Simulation summary

Sr2AsI (R-3m) was studied in r²SCAN+rVV10, where its mean atomic volume equals 35 Å3/atom.